We ran vdW-DF-C09 on tetragonal intermetallic Ba4Mg4AlGa3 in I4mm (remark: doubtful: it includes the strain energy of another functional's geometry) and found that its formation energy from the elements is -0.34 eV per atom.

We ran SevenNet-l3i5 (machine-learned potential) on CaZnGe in P63/mmc and found that its formation energy from the elements is -0.54 eV per atom.